Calculated properties

rev-vdW-DF2 with HSE06 band edges predicts that Zn on the In site in In1 N1 (μ_i = μ_i(pure element) for every species) (remark: an unsure finite-size correction; not checked against measurements) has a formation energy with Fermi level in mid gap of 1.58 eV and a most stable charge with Fermi level in mid gap of -1 e.
HSE gives an interstitial Li atom in wurtzite BeO (μ_i = μ_i(pure element) for every species) (remark: a lower state may be missing; not checked against measurements) a formation energy with Fermi level in mid gap of 2.16 eV, a most stable charge with Fermi level in mid gap of 1 e, a formation energy with Fermi level at valence band top (charge +1) of -2.63 eV and a formation energy with Fermi level at valence band top (charge 0) of 5.90 eV.